Simulation summary

At the DFT (r2SCAN) level, the point defect Ce_Zr in polar orthorhombic zirconia (remark: this charge state isn't settled) shows a closest cerium–oxygen distance, charge state +2 of 2.11 Å and an off-center distance of the Ce dopant, charge state +2 of 0.16 Å.